formula, case, theory, remark, +5/+4 trap level above the valence band edge of amorphous InGaZnO4 [eV]
N on O's site near the interface of amorphous SiO2 on amorphous InGaZnO4, 6.5 Å into the amorphous InGaZnO4 from interface 1, HSE06, one site in one model; includes a wider rearrangement of the stack; a lower state of another sort isn't counted; an unsure charge correction; this method missed its lab check, 1.61